DFT results

GGA-PBE gives Fe3PtNi3 (R3m, #160) ((0001)-plane biaxial strain: +2.4%, cell clamped out of plane) a net magnetic moment μ of 1.50 μ_B/atom.
PET-OMat-S (machine-learned potential) gives Ti2WAl5 (Pmm2, #25) ((001) plane strained biaxially by -2%) an average volume per atom of 15.4 Å³ per atom.
GFN1-xTB (tight binding) predicts that Ga2AlAs3 (Imm2, #44) ((001)-plane biaxial strain: +1.6%, cell clamped out of plane) has a frequency of the lowest Γ-point optical mode (negative values denote imaginary frequencies) of 63.74 cm-1.
rigid-ion Morse (force field) gives Ba2SnTiO6 (Amm2, #38) (remark: doubtful) an average volume per atom of 13.4 Å³ per atom.